Simulation summary

Crystal  Symmetry  Case  Method  Work function [eV]
(100) tetragonal Cl4Cs2I2Nb surface  I4/mmm  11.6-Å-thick slab  HSE06 hybrid DFT  4.49